formula	space group	method	reflectance at 450 nm [%]	reflectance at 550 nm [%]	reflectance at 633 nm [%]	reflectance at 650 nm [%]
BaIr2As2	C2/c, no. 15	DFT (r2SCAN)	41	41	45	46
TiVCP	P63mc	DFT (r2SCAN)	45	51	53	53
Ba2GaSnN	P21/m, no. 11	r²SCAN+rVV10	34	38	35	36
Na4MgIn3	P-4m2, no. 115	DFT (r2SCAN)	69	66	69	69
TaPd3Zn2	P4/mmm	DFT (r2SCAN)	48	57	61	62
BaRh5As3	Cmcm, no. 63	DFT (r2SCAN)	53	54	57	57
Hf4ZrN4	I4/m, no. 87	DFT (r2SCAN)	55	63	63	62
Ag3Ga4	C2/m, no. 12	DFT (r2SCAN)	77	76	74	74